- monoclinic Pt₂Y₆C in P2₁/c, (104̄) face: r2SCAN meta-GGA work function Φ 3.13 eV
- Ti3Al2O in P4132, (211) surface: r2SCAN meta-GGA work function Φ 3.66 eV
- tetragonal In₂La₂Ca₂N in I4₁/amd, (001) face: r2SCAN meta-GGA work function Φ 3.02 eV
- orthorhombic Pd₂SmGe in Pnma, (101) face: r2SCAN meta-GGA work function Φ 3.10 eV